DFT results

free-standing (111) slab of nonpolar orthorhombic (Pbcn) Hf0.5Zr0.5O2 with 5 cation layers, indexed on a 4.9 × 5.7 × 5.2 Å cell, Hf and Zr in alternate planes, with 2 × (O replaced by 2 F) on each face per 48 Å² cell; one-shot HSE06 on r²SCAN+rVV10 orbitals and geometries (remark: not checked against measurements; the k-mesh can miss a band edge); electron affinity (from the bulk band edge, face with the higher vacuum level) 3.52 eV; electron affinity (from the bulk band edge, face with the lower vacuum level) 3.45 eV